Calculated properties

Formula	System	Functional	Energy relative to the unstrained cell [meV/atom]	Shear stress [GPa]
monoclinic indium germanate	+4.5% shear strain between [001] and [010]	r2SCAN+D3(BJ)	5.356	2.949